Simulation summary

When the gas-phase dissociative electron attachment e⁻ + SiMe2I2 → SiMe2I⁻ + I is calculated with r2SCAN-D4//ωB97X-D3(BJ) (remark: not checked against measurements), the thermochemical threshold energy at 0 K is 1.57 eV.
We ran B2GP-PLYP-D3(BJ)//ωB97X-D3(BJ) on the gas-phase dissociative ionization e⁻ + Al(SiH3)Cl → Al(SiH3) + Cl⁺ + 2 e⁻ (remark: not checked against measurements) and found that its thermochemical threshold energy at 0 K is 16.69 eV.
We ran ωB97M-V//ωB97X-D3(BJ) on the gas-phase reaction e + POI → PI + O⁺ + 2e (remark: not checked against measurements; unsure, as CCSD(T) disagrees) and found that its thermochemical threshold energy at 0 K is 20.15 eV.
When the gas-phase reaction e + SnH2(OH)2 → SnH(OH)2 + H⁺ + 2e is calculated with PBE0-D3(BJ)//ωB97X-D3(BJ) (remark: not checked against measurements), the thermochemical threshold energy at 0 K is 16.58 eV.
We ran PBE0-D3(BJ)//ωB97X-D3(BJ) on the gas-phase dissociative ionization e⁻ + Rh(SiH3)(CO) → Rh(SiH3) + CO⁺ + 2 e⁻ (remark: not checked against measurements) and found that its thermochemical threshold energy at 0 K is 16.19 eV.
We ran PBE0-D3(BJ)//ωB97X-D3(BJ) on the gas-phase dissociative electron attachment e⁻ + GeEtCl → GeEt⁻ + Cl (remark: not checked against measurements) and found that its thermochemical threshold energy at 0 K is 3.26 eV.
We ran ωB97M-V//ωB97X-D3(BJ) on the gas-phase dissociative ionization e⁻ + HfCl2(NMe2)2 → HfCl2(NMe2) + NMe2⁺ + 2 e⁻ (remark: not checked against measurements; a ground state's spin is unsure; the ion is taken intact, though it has a lower isomer) and found that its thermochemical threshold energy at 0 K is 12.97 eV.
We ran CCSD(T)//ωB97X-D3(BJ) on the reaction CoF(OH)(g) + e⁻ → Co(OH)⁺(g) + F(g) + 2e⁻ (remark: not checked against measurements) and found that its thermochemical threshold energy at 0 K is 13.43 eV.
When I⁻ formation from gaseous RuI(CO)2 by electron-induced ion-pair dissociation, leaving Ru(CO)2⁺ is calculated with B2GP-PLYP-D3(BJ)//ωB97X-D3(BJ) (remark: not checked against measurements), the thermochemical threshold energy at 0 K is 7.58 eV.
When the gas-phase dissociative ionization e⁻ + BCl(OMe) → B(OMe) + Cl⁺ + 2 e⁻ is calculated with ωB97M-V//ωB97X-D3(BJ) (remark: not checked against measurements), the thermochemical threshold energy at 0 K is 16.01 eV.
When the gas-phase dissociative ionization e⁻ + Mo(CO)(CNMe) → Mo(CNMe) + CO⁺ + 2 e⁻ (CNMe: methyl isocyanide) is calculated with CCSD(T)//ωB97X-D3(BJ) (remark: not checked against measurements; some of this molecule's thresholds have a large triples correction; a ground state's spin is unsure), the thermochemical threshold energy at 0 K is 15.49 eV.
When the gas-phase dissociative electron attachment e⁻ + Mo(NtBu) → Mo⁻ + NtBu is calculated with ωB97M-V//ωB97X-D3(BJ) (remark: not checked against measurements; a ground state's spin is unsure), the thermochemical threshold energy at 0 K is 2.72 eV.
When the gas-phase dissociative ionization e⁻ + P(vinyl)3 → P(vinyl)2 + C2H3⁺ + 2 e⁻ is calculated with r2SCAN-D4//ωB97X-D3(BJ) (remark: not checked against measurements), the thermochemical threshold energy at 0 K is 11.53 eV.
We ran ωB97M-V//ωB97X-D3(BJ) on the gas-phase dissociative electron attachment e⁻ + Ti(NMe2)(OH)3 → Ti(NMe2)(OH)2 + OH⁻ (remark: not checked against measurements) and found that its thermochemical threshold energy at 0 K is 2.73 eV.
When the fragmentation of an isolated Te(OH)2 molecule into Te(OH)⁻ and OH upon electron attachment is calculated with r2SCAN-D4//ωB97X-D3(BJ) (remark: not checked against measurements), the thermochemical threshold energy at 0 K is 1.05 eV.
We ran PBE0-D3(BJ)//ωB97X-D3(BJ) on the electron-attachment-induced fragmentation of vapor-phase (CF3CO)2O into CF3C(O)OC(O)CF2⁻ and neutral F (parent molecule: trifluoroacetic anhydride) (remark: not checked against measurements) and found that its thermochemical threshold energy at 0 K is 2.15 eV.
When the gas-phase dissociative electron attachment e⁻ + MoMeF3 → MoF3 + CH3⁻ is calculated with ωB97M-V//ωB97X-D3(BJ) (remark: not checked against measurements), the thermochemical threshold energy at 0 K is 2.20 eV.
When the gas-phase dissociative electron attachment e⁻ + AlHEt2 → AlEt2⁻ + H is calculated with PBE0-D3(BJ)//ωB97X-D3(BJ) (remark: not checked against measurements), the thermochemical threshold energy at 0 K is 2.51 eV.
When the gas-phase dissociative ionization e⁻ + ZnMe(OEt) → Zn(OEt)⁺ + CH3 + 2 e⁻ is calculated with PBE0-D3(BJ)//ωB97X-D3(BJ) (remark: not checked against measurements), the thermochemical threshold energy at 0 K is 11.28 eV.
When the gas-phase dissociative electron attachment e⁻ + Ru(Me-amd) → Ru + Me-amd⁻ (Me-amd: N,N'-dimethylacetamidinato) is calculated with r2SCAN-D4//ωB97X-D3(BJ) (remark: not checked against measurements; a ground state's spin is unsure; an atom's spin-orbit lowering may be too small), the thermochemical threshold energy at 0 K is 1.14 eV.
When the gas-phase dissociative ionization e⁻ + HfCl2(OH)2 → HfCl(OH)2⁺ + Cl + 2 e⁻ is calculated with ωB97M-V//ωB97X-D3(BJ) (remark: not checked against measurements), the thermochemical threshold energy at 0 K is 12.21 eV.
We ran ωB97M-V//ωB97X-D3(BJ) on the gas-phase dissociative ionization e⁻ + Al(nPr)Cl → Al(nPr) + Cl⁺ + 2 e⁻ (remark: not checked against measurements) and found that its thermochemical threshold energy at 0 K is 16.59 eV.
When the gas-phase ion-pair formation e⁻ + AsH2Me → AsH2⁻ + CH3⁺ + e⁻ is calculated with ωB97M-V//ωB97X-D3(BJ) (remark: not checked against measurements), the thermochemical threshold energy at 0 K is 11.19 eV.
We ran CCSD(T)//ωB97X-D3(BJ) on O⁻ production by DEA to gas-phase RuO2F with RuOF as the neutral fragment (remark: not checked against measurements; some of this molecule's thresholds have a large triples correction; a ground state's spin is unsure) and found that its thermochemical threshold energy at 0 K is 3.43 eV.
When the gas-phase ion-pair formation e⁻ + nPrCOOH → CH3CH2CH2CO⁺ + OH⁻ + e⁻ (parent molecule: butyric acid) is calculated with r2SCAN-D4//ωB97X-D3(BJ) (remark: not checked against measurements), the thermochemical threshold energy at 0 K is 9.63 eV.
We ran r2SCAN-D4//ωB97X-D3(BJ) on the gas-phase dissociative electron attachment e⁻ + MoFCl4 → MoCl4⁻ + F (remark: not checked against measurements) and found that its thermochemical threshold energy at 0 K is 1.08 eV.
We ran r2SCAN-D4//ωB97X-D3(BJ) on the reaction ReO2H(g) + e⁻ → Re(O)H⁺(g) + O(g) + 2e⁻ (remark: not checked against measurements; a ground state's spin is unsure) and found that its thermochemical threshold energy at 0 K is 15.71 eV.
We ran PBE0-D3(BJ)//ωB97X-D3(BJ) on the gas-phase ion-pair formation e⁻ + nHexNH2 → CH3CH2CH2CH2CH2⁻ + CH2NH2⁺ + e⁻ (parent molecule: hexylamine) (remark: not checked against measurements) and found that its thermochemical threshold energy at 0 K is 9.87 eV.
When the electron-attachment-induced fragmentation of vapor-phase ZnCl2(CO) into ZnCl(CO)⁻ and neutral Cl is calculated with ωB97M-V//ωB97X-D3(BJ) (remark: not checked against measurements), the thermochemical threshold energy at 0 K is 2.30 eV.
We ran B2GP-PLYP-D3(BJ)//ωB97X-D3(BJ) on the gas-phase dissociative ionization e⁻ + ZnMe(OMe) → ZnMe⁺ + OCH3 + 2 e⁻ (remark: not checked against measurements) and found that its thermochemical threshold energy at 0 K is 10.97 eV.
We ran PBE0-D3(BJ)//ωB97X-D3(BJ) on the ionizing collision of an electron with a free NI molecule yielding N + I⁺ + 2e (remark: not checked against measurements) and found that its thermochemical threshold energy at 0 K is 12.19 eV.
We ran CCSD(T)//ωB97X-D3(BJ) on H⁻ formation from gaseous NiHF by electron-induced ion-pair dissociation, leaving NiF⁺ (remark: not checked against measurements) and found that its thermochemical threshold energy at 0 K is 11.29 eV.